Simulation summary

Crystal, Symmetry, Functional, Bulk modulus B0 [GPa]
monoclinic HfMo2O8, C2/c, r2SCAN, 107